Simulation summary

- Ti₃Te₂ [I4/mmm]: HSE06 theoretical energy gap 0.00 eV